First-principles data

Task: estimate the OFR2 result for Al<sub>2</sub>Ag<sub>2</sub>La [I4/mmm, #139].
Answer: density of states within about 0.2 eV of the Fermi level 0.612 states/eV per atom